Computed values

According to rev-vdW-DF2, SiH3 adsorbed on bare cubic TaN(100), distorted (coverage 0.65 per nm², intact) (remark: the thin slab distorts; the surface is metastable, as it has a lower form; at best metastable, as a reacted form is lower in r2SCAN+rVV10) has a shortest bond from adsorbate Si to surface Ta of 2.62 Å.